* Hg3SeTe2(100) slab (I-4m2, No. 119), slab thickness = 6.8 Å: PBEsol+D3 ionization energy 4.89 eV
* RbSnInCl6(11-20) slab (P312, No. 149), slab thickness = 3.5 Å: optB88-vdW (remark: doubtful: it includes the strain energy of another functional's geometry) surface energy 0.24 J/m2
* Ti2C (I41/amd, No. 141), oxygen substituting for carbon (OC), 1 out of 8: MACE-MPA-0 (machine-learned potential) substitution energy -3.07 eV
* AuCuSn2 (P-1, No. 2), indium substituting for gold (InAu) (site 1 of 2), 1 out of 6: DFT-PBEsol density of states within about 0.4 eV of the Fermi level 0.364 states/eV per atom
* Pt2SSe2Te (Cm, No. 8), antimony substituting for tellurium (SbTe) (site 2 of 2), with 25% antimony: DFT (LDA) density of states within about 0.4 eV of the Fermi level 0.247 states/eV per atom
* Sr4BiBr5 (C2/m), (100) surface, 9.2 Å film: HISS+SOC (remark: doubtful: it includes the strain energy of another functional's geometry) surface energy 0.15 J/m2
* Y2NiSi2 (C2/m, No. 12): DFT-PBEsol formation energy -0.90 eV/atom
* MgCu2SnSe4 (P-42m): r²SCAN+SOC (remark: doubtful: the average over energy may be far from the value at the Fermi level itself, and can even change the other way) density of states within about 0.4 eV of the Fermi level 0.217 states/eV per atom